First-principles data

HSE06 on r²SCAN geometries run on amorphous InGaZnO4 (cooled at 270 K/ps), Zn atom (neighbours O at 1.92, 2.07, 2.07, 2.09 and 2.12 Å; nearest metal Zn at 3.02 Å; 4.39 Å from the defect) at interstitial H (charge 0; as H on metal; nearest metals Zn at 1.8 Å, Ga at 2.0 Å, Zn at 2.7 Å, In at 3.1 Å and Ga at 3.1 Å) (remark: a learned potential made the glass; the structure isn't a minimum in HSE06; the isotropic part lacks core polarization; this form is never the stable one in HSE06) finished: isotropic ⁶⁷Zn hyperfine coupling constant = -3.1 MHz, smallest-magnitude principal component of the zinc-67 hyperfine interaction = -2.1 MHz, principal value of A(⁶⁷Zn) with the second-largest magnitude = -3.1 MHz, largest-magnitude principal value of the ⁶⁷Zn hyperfine tensor = -3.9 MHz